DFT results

Task: estimate the r2SCAN+rVV10, averaged at 300 K result for ZnTi2O2(AsO4)2 (P21/c).
Answer: mean hole effective mass mh* 3.88 m₀

Q: What does DFT-r2SCAN give for C2 Ge1 N2 Ti5 (P6₃/mmc)?
A: The mean atomic volume is 11.1 A^3/atom.